Calculated properties

1. interstitial H in amorphous In-Al-Zn oxide (In:Al:Zn = 3:1:2), mean over sites, Fermi level at the conduction band minimum, against ½H2: hybrid DFT (HSE06) (remark: a learned potential made the glass; not checked against measurements; some of its traps are shallow in r2SCAN, and may ionise in a larger cell) formation energy (charge -1) 0.48 eV
2. bilayer of PtSSe (Se-Pt-S from the bottom) on GaS midway between AbbA BaC and AbbA CbA stacking, sites lettered from the bottom, anions in capitals, strained to a common lattice: HSE06-D3(BJ) on r2SCAN+rVV10 geometries (remark: not checked against measurements) electrostatic potential step (vacuum above minus below) -841.1 mV
3. molybdenum hemicarbide (Mo2C) [Pbcn], cadmium diffusion by exchange with a vacancy, on Mo's site, paired with a vacancy of Mo, axes a < c < b: DFT (r2SCAN) Bader charge of Cd (in the lowest state) 0.52 e, magnetic moment of Cd (in the lowest state) 0 μB, relaxation volume (in the lowest state) -1.3 Å³, shortest Cd-C distance (in the lowest state) 2.39 Å, shortest Cd-Mo distance (in the lowest state) 2.73 Å
4. surface-hydroxylated m-ZrO2(001) having 7.5 bridging hydroxyls (OH) per nm² and then taking up 3.7 HCl/nm², 1.07 nm² cell: r2SCAN+rVV10 mean Bader charge before the modification (surface O bonded to 1 H of the added atoms) -1.25 e, mean Bader charge after the modification (surface O bonded to 1 H of the added atoms) -1.28 e, mean length of the intact back bonds to Zr before the modification (surface O bonded to 1 H of the added atoms) 1.991 Å, mean length of the intact back bonds to Zr after the modification (surface O bonded to 1 H of the added atoms) 2.094 Å
5. HF-assisted oxidation by H2O2 in water of the Ge-Si bond in a GeH3-SiH3 cluster representing SiGe, 3 further explicit waters, etchant at 1 mol/L, its parts already together, multistep oxidation: B3LYP-D4/C-PCM (remark: this method missed its lab check; ωB97M-V's barriers for Ge and SiGe are far above those from measured etch rates) Gibbs energy rise at 25 °C (between the two points that set ωB97M-V's barrier) 122.0 kJ/mol
6. gaseous FeCl(CO)2, name: dicarbonylchloroiron: G0W0@ωB97X-D3(BJ)//ωB97X-D3(BJ) (remark: not checked against measurements; a ground state's spin is unsure) binding energy of occupied level 19 (counted from the highest, with levels of like energy grouped) 23.3 eV, binding energy of occupied level 20 (counted from the highest, with levels of like energy grouped) 36.1 eV
7. the gas-phase oxidative addition Ir(acac) + CH4 → IrH(acac)(CH3), acac: acetylacetonate: transition-state theory with Eckart tunneling on ωB97M-V//ωB97X-D3(BJ) (remark: this method missed its lab check on rates; in ωB97M-V at 300 °C it's limited by collisions, so only an upper bound; overstated, as the saddle lies below the reactants; may be far slower at low pressure) log10 of the rate constant in cm³ molecule⁻¹ s⁻¹ (100 °C, high-pressure limit) -9.2, log10 of the rate constant in cm³ molecule⁻¹ s⁻¹ (200 °C, high-pressure limit) -9.2, log10 of the rate constant in cm³ molecule⁻¹ s⁻¹ (300 °C, high-pressure limit) -9.2, log10 of the rate constant in cm³ molecule⁻¹ s⁻¹ (400 °C, high-pressure limit) -9.1
8. amorphous mixed oxide of indium, gallium and zinc in the atomic proportions 5:1:3, 24 Zn atoms, defect-free, quenched sample 6: DFT (r2SCAN) (remark: such values missed their lab check; a learned potential made the glass) mean size of the quadrupole coupling C_Q of ⁶⁷Zn (over all) 19.6 MHz, mean size of the quadrupole coupling C_Q of ⁶⁷Zn (over the 16 bonded to 4 O) 22.2 MHz, mean size of the quadrupole coupling C_Q of ⁶⁷Zn (over the 8 bonded to 5 O) 14.5 MHz
9. Hf0.25Zr0.75O2 (polar orthorhombic Pca2₁) doped with La on 6.25% of the cation sublattice and charge-balanced by vacancies on 1.56% of O sites, stress-free, one quasi-random Zr23Hf7La2O63 cell: r2SCAN+rVV10 volume per cation site 34.37 Å³, mean polar displacement of the anions from their fluorite sites 0.278 Å
10. amorphous mixed oxide of indium, gallium and zinc in the atomic proportions 2:1:3, O atom (bonded to 1 Ga and 4 Zn at 1.85 to 2.41 Å), defect-free, quenched sample 4: DFT (r2SCAN) (remark: such values missed their lab check; a learned potential made the glass) quadrupole coupling C_Q of ¹⁷O -1.56 MHz, field-gradient asymmetry η 0.72
11. amorphous indium zinc oxide with an atomic In:Zn ratio of 1:2, Zn atom (bonded to 3 O; to 4 O without the defect; 1.63 Å from the defect) at an O vacancy (charge 0; the missing O was bonded to 2 In and 1 Zn; nearest metals Zn at 1.6 Å, In at 1.7 Å, In at 1.8 Å, In at 3.3 Å and Zn at 3.6 Å): HSE06 on r2SCAN geometries (remark: such values missed their lab check; a learned potential made the glass) quadrupole coupling C_Q of ⁶⁷Zn -10.0 MHz
12. the reaction ZrF4(g) → ZrF4(s): RPBE//rev-vdW-DF2 (remark: this method missed its lab check, putting depositions too far uphill) electronic reaction energy -0.47 eV, reaction free energy with each gas at 1 bar (200 °C) 0.64 eV, reaction free energy with each gas at 1 bar (300 °C) 0.85 eV, reaction free energy with each gas at 1 bar (400 °C) 1.06 eV
13. intermediate in the gas-phase exchange of ligands between YCl3 and AlI3 to give YCl2I and AlClI2, singlet, with both the old and the new bonds: PW6B95-D3(BJ)//ωB97X-D3(BJ) (remark: not checked against measurements) enthalpy at 298 K relative to the separated reactants -169.0 kJ/mol
14. O3/zb-ZnS(110) (clean), coverage 0.82 per nm², reacted: split into 3 × O (on S and Zn), 2 O-O bonds opened: rev-vdW-DF2//r2SCAN+rVV10 (remark: the same calculation in r2SCAN+rVV10 missed its lab check; other products may be lower) reactive adsorption energy from the gas (negative if exothermic) -6.17 eV
15. amorphous In-Ga-Zn oxide (In:Ga:Zn = 1:4:1), O atom (bonded to 3 Ga; 3.75 Å from the defect) at an O vacancy (charge +2; the missing O was bonded to 3 Ga; nearest metals Ga at 2.4 Å, Ga at 2.7 Å, Ga at 2.9 Å, Ga at 3.3 Å and Ga at 3.5 Å): DFT (r2SCAN) (remark: not checked against measurements; a learned potential made the glass; without the cell's charged background, about 0.2 eV higher per unit of positive charge; with the core hole its sign may differ) initial-state O 1s binding-energy shift (relative to its element's mean in the defect-free film) 0.68 eV, initial-state O 1s binding-energy shift (relative to the same atom without the defect) 0.05 eV
16. amorphous indium zinc oxide with an atomic In:Zn ratio of 1:3, O atom (bonded to 2 In and 2 Zn; to 1 In and 2 Zn without the defect; 3.88 Å from the defect) at an O vacancy holding one H (charge +1; as H on metal; the missing O was bonded to 1 In and 3 Zn; nearest metals In at 1.8 Å, Zn at 2.1 Å, Zn at 2.2 Å, Zn at 2.2 Å and In at 3.3 Å): LAK on r2SCAN geometries (remark: such values missed their lab check; a learned potential made the glass) quadrupole coupling C_Q of ¹⁷O -1.68 MHz
17. α-cristobalite SiO2(101) surface with 4.9 single silanol groups/nm², reaction O-SiH2(NHtBu)* + iPrOH → O-SiH2(OiPr)* + tBuNH2 (co-reactant's ligand exchange; following O-H* + SiH2(NHtBu)2 → O-SiH2(NHtBu)* + tBuNH2; the grafted Si is bonded to one O of the surface), 1.63 nm² cell: r2SCAN+rVV10 length of the new Si-O bond in the product 1.67 Å, length of the new H-O bond in the product 0.97 Å
18. the transition state of the gas-phase protolysis MoH2(EtCp)2 + HI → MoH(EtCp)2I + H2, singlet path: ωB97X-D3(BJ) H-H distance (forming bond) 0.78 Å, H-H Mayer bond order (forming bond) 0.78
19. WC [P-6m2], WC-type structure, in tension along [0001], other stresses relaxed: RPBE (remark: the same calculation in r2SCAN missed its lab check; in r2SCAN an instability sets in before the peak) ideal tensile strength (first peak of the true stress) 100.9 GPa
20. IrO3 adsorbate on Ir(100): r2SCAN+rVV10//rev-vdW-DF2 (remark: the same calculation in rev-vdW-DF2 missed its lab check; some starts fell apart, so it may be short-lived) adsorption energy (negative if bound) -4.40 eV, formation energy (against Ir(s), H2O(g) and H2(g)) 2.82 eV
21. C1 N1 Ti2 [I41/amd], diffusion of titanium-site gold via titanium vacancies, an ordered alloy: optB86b-vdW on r2SCAN geometries (remark: the same calculation in r2SCAN missed its lab check) activation energy of diffusion at a fixed vacancy concentration 2.39 eV
22. Zr(NEtMe)4 adsorbed on bare β-Si3N4(0001), coverage 0.67 per nm², intact: RPBE-D3//r2SCAN+rVV10 (remark: not checked against measurements; partly dissociated, with a bond stretched by over 18%; the surface is metastable, as it has a lower form) adsorption energy (negative if bound) -7.12 eV
23. the gas-phase protolysis PtF6 + CH3SH → Pt(CH3S)F5 + HF: transition-state theory with Eckart tunneling on ωB97M-V//ωB97X-D3(BJ) (remark: this method missed its lab check on rates; in ωB97M-V at 300 °C it's limited by collisions, so only an upper bound; one step's saddle wasn't found in DFT; overstated, as the saddle lies below the reactants; strong spin-orbit coupling is left out) log10 of the rate constant in cm³ molecule⁻¹ s⁻¹ (100 °C, high-pressure limit) -9.5, log10 of the rate constant in cm³ molecule⁻¹ s⁻¹ (200 °C, high-pressure limit) -9.4, log10 of the rate constant in cm³ molecule⁻¹ s⁻¹ (300 °C, high-pressure limit) -9.4, log10 of the rate constant in cm³ molecule⁻¹ s⁻¹ (400 °C, high-pressure limit) -9.3
24. interstitial oxygen in amorphous InGaZnO4 quenched at 270 K/ps, at a site where it rests at charge 0 as a peroxide ion, with O bonded to Zn at 2.00 Å, In at 2.09 Å, and O bonded to In at 2.12 Å, Zn at 2.27 Å, Zn at 2.32 Å: DFT (r2SCAN) (remark: a learned potential made the glass; not checked against measurements, and a related check on crystals missed; a single hole may be bound too weakly; one site in one model; includes a lasting rearrangement of the glass) transition level below conduction band (-1/-2) 0.68 eV, transition level above valence band (-1/-2) 0.44 eV